When TaRu₃(0001) surface in R-3m (15.4 Å film) is calculated with DFT (PBEsol), the work function is 4.71 eV.

We ran optB88-vdW on the (110) surface of LiNi2Si in Fm-3m (3.9 Å film) and found that its electronic density of states near the Fermi level (within about 0.2 eV) is 0.362 states/eV per atom.

We ran r2SCAN meta-GGA on Ba₃SrAg in Pm-3m and found that its unit-cell parameter a is 6.605 Å.

When Na₃LaCl₆ in R-3 is calculated with DFT (PBEsol), the average volume per atom is 28.1 A^3/atom.

When AcCuOS in P4/nmm is calculated with HSE06 hybrid DFT, the unit-cell parameter a is 4.086 Å, the c is 8.713 Å, the mass density is 7.730 g/cc, the mean nearest-neighbour (NN) spacing is 2.436 Å and the average distance from S to its 4 nearest neighbors is 2.437 Å.

We ran PBEsol+DMFT on WMoAl₂N₄ in P3m1 and found that its largest long-lived d-shell local moment in the paramagnetic state is 0.102 Bohr magnetons, its highest instantaneous on-site magnetic moment of the d electrons is 1.762 Bohr magnetons and its quasiparticle mass renormalisation is 1.082.

When the (001) surface of CaNi4Ge6 in I-42m (13.1 Å film) is calculated with r2SCAN meta-GGA, the calculated electronic band gap is 0.00 eV.

When Te substituting for Cl (4-fold site) in KCl₃ (potassium trichloride) in P-1 (1 in 24) is calculated with r2SCAN meta-GGA, the unit-cell parameter a is 5.477 Å, the length of lattice vector b is 6.164 Å, the c is 7.926 Å, the average distance from the impurity site to the 2 nearest atoms is 2.588 Å and the change in average atomic volume is 0.147 %.

We ran MS-PBEl on the (100) surface of ThOsSi3 in I4mm (6.3 Å film) and found that its work function is 4.04 eV.

We ran optB88-vdW on InAl₄AsPSb₃ in Cm and found that its calculated electronic band gap is 0.92 eV.

We ran r2SCAN meta-GGA on Pd₆AuSb₂(010) surface in C2/m (4.1 Å film) and found that its electronic density of states near the Fermi level (within about 0.2 eV) is 0.534 states/eV per atom.

We ran revTPSS on HfTi₇C₄N₄ in R3m (remark: doubtful: it includes the strain energy of another functional's geometry) and found that its E_f is -1.42 eV per atom.

We ran r2SCAN meta-GGA on In4Ga3AlSb8 in Pm and found that its unit-cell parameter a is 7.761 Å, its length of lattice vector b is 4.473 Å and its c is 14.74 Å.

When Al substituting for In in Ba₄ZnIn₂ in I4/mmm (1 in 8) is calculated with optB88-vdW (remark: doubtful: it includes the strain energy of another functional's geometry), the substitution energy is 0.60 eV.

When a neutral Au vacancy (7-fold site) in SrAu3Sn3 in Pmmn (28-atom cell) is calculated with HSE06 hybrid DFT, the electronic density of states near the Fermi level (within about 0.4 eV) is 0.295 states/eV per atom.

We ran PET-OMAD-S (machine-learned potential) on Ir₂Rh(0001) surface in P-3m1 (13.2 Å film) and found that its surface energy per unit area is 2.59 J m-2.

When Ag₉Ga₂Sn₁₆ in I4mm (middle pair) is calculated with r2SCAN meta-GGA, the unit-cell parameter a is 9.545 Å, the c is 13.67 Å and the shortest Ga–Ga distance is 3.956 Å.

We ran DFT (PBEsol) on a Zn substitutional in epsilon-iron (1 in 36) (remark: doubtful: the cells may be in different spin or electronic states, so their differences needn't come from the stated change) and found that its substitution energy is 0.71 eV.

When LaYGa₂Al₂ in P-3m1 is calculated with OFR2, the electronic density of states near the Fermi level (within about 0.2 eV) is 0.501 states/eV per atom.

We ran HSE06 hybrid DFT on the (100) surface of alpha-cristobalite GeO2 in P41212 (7.5 Å film) and found that its E_vac − E_CBM is 4.00 eV.

When a neutral Ir vacancy in CaIrNi in C2/m (36-atom cell) is calculated with r2SCAN meta-GGA, the electronic density of states near the Fermi level (within about 0.4 eV) is 0.682 states/eV per atom.

When a neutral native B interstitial in Nb₅B₂As in Fmmm (32-atom cell) is calculated with DFT (PBEsol), the electronic density of states near the Fermi level (within about 0.4 eV) is 0.359 states/eV per atom.

We ran r2SCAN meta-GGA on WMoRu₄Ir₂ in Amm2 and found that its unit-cell parameter a is 4.356 Å, its length of lattice vector b is 5.463 Å and its c is 9.492 Å.

When In5AlP4As2 in Pm is calculated with DFT (PBEsol), the calculated maximum gap around the Fermi energy is 0.526 eV and the calculated energy separation between the highest filled and lowest empty states is 0.526 eV.